First-principles data

| compound | symmetry | case | method | minimum direct G0W0 band gap with spin-orbit coupling (HSE06 starting point) [eV] | smallest vertical gap relative to the band gap Eg, both from HSE06-based G₀W₀ with spin-orbit effects included [eV] |
|---|---|---|---|---|---|
| ScAuO₂ | No. 166 | start: HSE06 | G0W0 from HSE06 (with r2SCAN's spin-orbit coupling added) | 3.33 | 0.00 |